DFT results

Crystal  Case  Theory  Remark  Result
C on Ga's site with added H near the interface of Al2O3 on GaN(0001)  1.3 Å inside GaN from interface 1, Al2O3/GaN on the (0001) Ga face  HSE06  one site in one model; the passivant doesn't stay bonded at the defect; its depth differs with its charge; not checked against measurements  H BE w.r.t. isolated atom (Fermi level at GaN VB maximum, positive = bound) 4.91 eV; E_bind(H) (isolated-atom reference, exothermic positive, E_F at midgap of GaN) 3.31 eV
As on Ga's site with added H near the interface of Al2O3 on cation-terminated In0.5Ga0.5As(001)  in In0.5Ga0.5As, 9.3 Å from the lower cation-terminated In0.5Ga0.5As(001)/Al2O3 interface (no. 2)  r2SCAN  one site in one model; the passivant doesn't stay bonded at the defect; not checked against measurements  binding energy of H relative to a free H atom (positive if bound), charge state +1 before and after binding 2.13 eV; H BE w.r.t. isolated atom (Fermi level at In0.5Ga0.5As VB maximum, positive = bound) 2.13 eV; E_bind(H) (isolated-atom reference, exothermic positive, E_F at midgap of In0.5Ga0.5As) 2.13 eV; hydrogen binding energy referenced to the isolated atom in the n-type limit (Fermi energy at the CBM of In0.5Ga0.5As, positive if favorable) 2.13 eV
oxygen-vacancy–hydrogen complex near the interface of an amorphous ZrO2 film on amorphous Al2O3  a-Al2O3 side of interface 1, d = 0.1 Å  HSE06  one site in one model; a nearby site is lower; a lower state of another sort isn't counted; not checked against measurements  binding energy of H relative to a free H atom (positive if bound), charge state 0 before and after binding 3.43 eV
H-decorated C_O defect in the near-interface region of a-Al2O3 on bixbyite In2O3(001)  a-Al2O3 side of interface 1, d = 0.4 Å  HISS  one site in one model; the defect moves or rebonds away from this site; the passivant doesn't stay bonded at the defect; includes a wider rearrangement of the stack; an unsure charge correction; its depth differs with its charge; not checked against measurements  binding energy of H relative to a free H atom (positive if bound), charge state +6 before and after binding 3.59 eV
near-interface C_O plus H in an a-HfO2/a-In2O3 stack  a-In2O3 side of interface 1, d = 2.3 Å  HISS  one site in one model; includes a wider rearrangement of the stack; not checked against measurements  binding energy of H relative to a free H atom (positive if bound), charge state +4 before and after binding 1.81 eV
N_Si associated with H near the interface between SiO2 and Si(001), model 2  a-SiO2 side of interface 1, d = 0.8 Å  HSE06  one site in one model; includes a wider rearrangement of the stack; its depth differs with its charge; not checked against measurements  binding energy of H relative to a free H atom (positive if bound), charge state 0 before and after binding 5.07 eV; binding energy relative to an isolated H atom with the Fermi level at the Si conduction band minimum (positive = bound) 4.04 eV
P at the Si site with added H near the interface of a HfO2/SiO2 bilayer on Si0.75Ge0.25(001) strained to match Si  2.1 Å into the Si0.75Ge0.25 from interface 1, its upper (001) face against SiO2  HISS  one site in one model; includes a wider rearrangement of the stack; not checked against measurements  binding energy of H relative to a free H atom (positive if bound), charge state 0 before and after binding 3.13 eV; H BE w.r.t. isolated atom (Fermi level at Si0.75Ge0.25 VB maximum, positive = bound) 2.47 eV; E_bind(H) (isolated-atom reference, exothermic positive, E_F at midgap of Si0.75Ge0.25) 3.05 eV; hydrogen binding energy referenced to the isolated atom in the n-type limit (Fermi energy at the CBM of Si0.75Ge0.25, positive if favorable) 3.13 eV
C_O with an additional H near the a-SiO2/a-InGaZnO4 interface, model 2  a-InGaZnO4 side of interface 1, d = 6.6 Å  r2SCAN  one site in one model; includes a wider rearrangement of the stack; an unsure charge correction; the defect moves or rebonds away from this site; its depth differs with its charge; not checked against measurements  binding energy of H relative to a free H atom (positive if bound), charge state +4 before and after binding 2.65 eV
substitutional P on the Si site with added H near the HfO2/Si(001) interface  distance from interface 1 0.4 Å, within Si, upper (001) face adjoining HfO2  r2SCAN  one site in one model; not checked against measurements  binding energy of H relative to a free H atom (positive if bound), charge state 0 before and after binding 3.07 eV
H added to a regular Si-Si bond near the interface of SiO2 on Si-strained Si0.5Ge0.5(001)  located in Si0.5Ge0.5, interface 1 at a distance of 1.6 Å  HISS  one site in one model; its depth differs with its charge; not checked against measurements  binding energy of H relative to a free H atom (positive if bound), charge state 0 before and after binding 0.93 eV; hydrogen binding energy referenced to the isolated atom in the n-type limit (Fermi energy at the CBM of Si0.5Ge0.5, positive if favorable) 1.33 eV
near-interface C_O plus H in an a-Al2O3/a-InGaZnO4 stack  a-InGaZnO4 side of interface 1, d = 1.2 Å  HSE06  one site in one model; a nearby site is lower; a lower state of another sort isn't counted; includes a wider rearrangement of the stack; an unsure charge correction; the passivant doesn't stay bonded at the defect; its depth differs with its charge; not checked against measurements  binding energy of H relative to a free H atom (positive if bound), charge state +5 before and after binding 5.15 eV
substitutional N on the Si site with added H near the Si3N4/Si(001) interface  at a depth of 9.0 Å in the Si from interface 2  HSE06  one site in one model; the passivant doesn't stay bonded at the defect; not checked against measurements  binding energy of H relative to a free H atom (positive if bound), charge state 0 before and after binding 3.00 eV; hydrogen binding energy referenced to the free atom for a Fermi level at the silicon valence band edge (positive when bound) 2.89 eV; BE relative to gas-phase atomic H (E_F = (E_C + E_V)/2 of Si, positive = favorable binding) 3.00 eV; binding energy relative to an isolated H atom with the Fermi level at the Si conduction band minimum (positive = bound) 2.75 eV
N dangling bond (two Si back-bonds) carrying added H in the interface region of Si3N4 on polar GaN  2.5 Å inside the a-Si3N4 layer, measured from interface 2 with the N-face (000-1) of GaN  HISS  one site in one model; a lower structure may be missing; a form with H as a separate proton is probably lower; not checked against measurements  binding energy of H relative to a free H atom (positive if bound), charge state 0 before and after binding 4.29 eV; H BE w.r.t. isolated atom (Fermi level at GaN VB maximum, positive = bound) 2.07 eV
near-interface N_O plus H in an a-Al2O3/a-InGaZn4O7 stack  a-Al2O3 side of interface 1, d = 0.3 Å  r2SCAN  one site in one model; not checked against measurements  binding energy of H relative to a free H atom (positive if bound), charge state +1 before and after binding 4.42 eV; binding energy of H relative to a free H atom (positive if bound), charge state -1 before and after binding 0.17 eV; energy gain on capture of a free H atom (positive if bound), Fermi level at the a-InGaZn4O7 valence band maximum 4.42 eV; energy required to remove the H atom to a free atom, with the Fermi level at midgap of amorphous InGaZn4O7 4.23 eV; dissociation energy for release of a free H atom, E_F = E_CBM of a-InGaZn4O7 3.57 eV
Si vacancy with added H near the interface of nitrided SiO2 on 4H-SiC(11-20)  2.2 Å from interface 1, 4H-SiC side  r2SCAN  one site in one model; not checked against measurements  binding energy of H relative to a free H atom (positive if bound), charge state -2 before and after binding 4.30 eV